Computed values

Task: estimate the HISS result for the S-Ni pair (S_Si–Ni_i) in diamond cubic silicon (spin state with total moment 1 μB for defect charge +1 and 0 μB for defect charge 0, metastable form of the defect at charge +1) (remark: it has rearranged away from the named sites; such values missed their lab check).
Answer: 0 K emission peak width (FWHM) for capture of a CBM electron by the +1 charge state 0.15 eV and emission FWHM at 0 K for hole capture in charge state 0 0.15 eV

Task: estimate the HISS result for an O monovacancy in corundum (aluminum oxide) (total magnetization (μB): 0 for q = +2, 1 for q = +1) (remark: such values missed their lab check).
Answer: 0 K emission peak width (FWHM) for capture of a CBM electron by the +2 charge state 0.78 eV and emission FWHM at 0 K for hole capture in charge state +1 0.79 eV

Task: estimate the DD-r2SCAN result for the Ir interstitial in wurtzite gallium nitride (total magnetization (μB): 1 for q = 0, 0 for q = -1) (remark: such values missed their lab check).
Answer: emission FWHM at 0 K for hole capture in charge state -1 0.38 eV

Task: estimate the DFT (r2SCAN) result for interstitial Si in beta-Si3N4 (P63/m) (net spin 1 μB at charge -3 and 0 μB at charge -4, in a metastable form at charge -4) (remark: an unsure charge correction; such values missed their lab check).
Answer: emission FWHM at 0 K for hole capture in charge state -4 0.54 eV

Q: What does HISS give for the Ir interstitial in monoclinic hafnia (total magnetization (μB): 1 for q = +2, 0 for q = +1) (remark: such values missed their lab check)?
A: The 0 K emission peak width (FWHM) for capture of a CBM electron by the +2 charge state is 0.52 eV.

Task: estimate the DFT (r2SCAN) result for In on Si's site in 4H-SiC (P63mc) (on the hexagonal site of Si, net spin 1 μB at charge 0 and 0 μB at charge -1) (remark: such values missed their lab check).
Answer: 0 K emission peak width (FWHM) for capture of a CBM electron by the 0 charge state 0.30 eV

Task: estimate the hybrid DFT (HSE06) result for the N-vacancy pair (N_O–V_O) in IGZO (P2/m) (no cation disorder, O site with first shell of 2 Ga + 2 Zn at mean distance 1.99 Å and O site with first shell of 2 Ga + 2 Zn at mean distance 2.03 Å, net spin moment 1 μB in charge state 0 and 0 μB in charge state -1) (remark: one charge is never the lowest (negative U); such values missed their lab check).
Answer: emission FWHM at 0 K for hole capture in charge state -1 0.43 eV

Task: estimate the HISS result for C replacing O in monoclinic gallium(III) oxide (3-fold Ga-coordinated O site, mean distance 1.91 Å, total magnetic moment 1 μB for q = +3 and 0 μB for q = +2, metastable configuration for q = +2) (remark: it has rearranged away from the named sites; one charge is never the lowest (negative U); the host also self-traps holes; such values missed their lab check).
Answer: emission FWHM at 0 K for hole capture in charge state +2 0.55 eV

Task: estimate the DD-r2SCAN result for P replacing O in α-quartz silica (total magnetization (μB): 1 for q = 0, 0 for q = -1) (remark: such values missed their lab check).
Answer: 0 K emission peak width (FWHM) for capture of a CBM electron by the 0 charge state 0.63 eV and emission FWHM at 0 K for hole capture in charge state -1 0.63 eV

Task: estimate the hybrid DFT (HSE06) result for Ru on a lattice site in cubic diamond (carbon) (total magnetization (μB): 0 for q = 0, 1 for q = -1) (remark: such values missed their lab check).
Answer: emission FWHM at 0 K for hole capture in charge state -1 0.26 eV

Task: estimate the DFT (r2SCAN) result for Pt replacing Si in zinc-blende Si0.5Ge0.5 (F-43m) (ordered-alloy cell, N↑ − N↓ equivalent to 2 μB with defect charge 0 and 1 μB with defect charge -1) (remark: the same atoms are lower as another defect; the spin is unsure; a lower electronic state was found; such values missed their lab check).
Answer: emission FWHM at 0 K for hole capture in charge state -1 0.09 eV

Q: What does HISS give for Mn replacing La in hexagonal lanthana (spin state with total moment 3 μB for defect charge +1 and 4 μB for defect charge 0, metastable form of the defect at charge +1) (remark: one charge is never the lowest (negative U); may be a broken-symmetry spin state; such values missed their lab check)?
A: The 0 K emission peak width (FWHM) for capture of a CBM electron by the +1 charge state is 0.48 eV.

Task: estimate the DD-r2SCAN result for Ga on As's site in CuAu-I ordered InGaAs2 (P-4m2) (net spin 0 μB at charge 0 and 1 μB at charge -1) (remark: such values missed their lab check).
Answer: emission FWHM at 0 K for hole capture in charge state -1 0.10 eV

Task: estimate the DFT (r2SCAN) result for Ga on Hf's site in HfZrO4 (Pc) (net spin 1 μB at charge -2 and 0 μB at charge -3) (remark: one charge is never the lowest (negative U); the same atoms are lower as another defect; the host also self-traps holes; such values missed their lab check).
Answer: emission FWHM at 0 K for hole capture in charge state -3 0.53 eV

Q: What does DD-r2SCAN give for the N-Si pair (N_Ge–Si_Ge) in diamond-cubic germanium (total magnetization (μB): 1 for q = 0, 0 for q = -1) (remark: such values missed their lab check)?
A: The 0 K emission peak width (FWHM) for capture of a CBM electron by the 0 charge state is 0.11 eV.